First-principles data

formula & space group & system & theory & remark & result \\
\hline
sublimation Zn2(C7H16NO)2(Et)2(s) → Zn2(C7H16NO)2(Et)2(g) (C7H16NO has SMILES CN(C)CCC(C)(C)[O-]) & - & molecular crystal, space group P21/c, Z = 2 in the primitive cell & r2SCAN+rVV10//rev-vdW-DF2 & the same calculation in rev-vdW-DF2 missed its lab check on differences between like compounds & sublimation energy at 0 K without ZPE 133.3 kJ mol⁻¹; enthalpy of sublimation at 298 K 129.6 kJ mol⁻¹ \\
oxygen vacancy in amorphous Ga–Zn–O (Ga:Zn = 5:1) & - & 174-atom model no. 6 & HSE06 (relaxed in HSE06) & a learned potential made the glass; not checked against measurements; the RPA puts such levels lower in energy & depth of the thermodynamic transition level ε(+2/0) below the CBM, using the most stable site for each charge 0.39 eV \\
GeSi3 & P-4m2 & interstitial C, an ordered alloy & G0W0 from r2SCAN + r2SCAN relaxation energies & a lower state may be missing; a charge may not be stable; not converged with the cell's size; not checked against measurements & trap level E$_t$ − E$_v$ (0/-1) 0.97 eV \\
clean C(100)-(2×1) surface of diamond, with symmetric dimers, after uptake of 2.0 F atoms/nm² & - & reaction HF(g) → F(surface) + 1/2 H2(g), periodic surface cell, 1.01 nm² in area & r2SCAN+rVV10 & this method missed its lab check on metals; r2SCAN+rVV10's magnetism here may be an artefact & mean energy change of the reaction on going from zero to this coverage -1.16 eV \\
bare Cu(111) & - & reaction Hf(OiPr)4 → C12H27HfO4* + H* (by C-H scission; Hf(OiPr)4 = tetraisopropoxohafnium) at a full inhibitor layer of acetylacetone (enol) (bound by Hacac → C5H7O2* + ½ H2; 2.7 per nm²), 1.48 nm² cell, gas at 10 Pa & transition-state theory on rev-vdW-DF2//r2SCAN+rVV10 & not checked against measurements; a product has no bond to the surface, and might desorb; an unconfirmed saddle; the inhibitors move aside, over an unknown barrier; with estimated vibrations & log10 of the net rate per site in s⁻¹ at 150 °C, ignoring competing reactions -6.7; log10 of the net rate per site in s⁻¹ at 250 °C, ignoring competing reactions -6.2; log10 of the net rate per site in s⁻¹ at 350 °C, ignoring competing reactions -5.8 \\
gas-phase dissociative ionization e⁻ + TeH(iPr) → Te(iPr)⁺ + H + 2 e⁻ & - & - & PBE0-D3(BJ)//ωB97X-D3(BJ) & not checked against measurements & E$_{th}$ (thermochemical, 0 K) 10.69 eV \\
an isolated pair of neutral Si and W atoms & - & lowest electronic state found, spin-unrestricted & scalar-relativistic r2SCAN & - & expectation value of S² at a separation of 2 Å 2.02; expectation value of S² at a separation of 2.2 Å 6.17 \\
rearranged, initially bare β-Si$_3$N$_4$(0001) with 1.3 N/nm² each replaced by 3 F & - & reaction N(surface) + 3 HF(g) → 3 F(surface) + NH3(g), periodic surface cell, 1.50 nm² in area & r2SCAN+rVV10 & not checked against measurements; a rebuilt layer, which a real surface needn't reach; its edge-sharing tetrahedra may be unusually reactive & mean energy change of the reaction on going from zero to this coverage -8.91 eV; mean differential reaction energy over the coverage step from 0.7 per nm² to this coverage -9.49 eV \\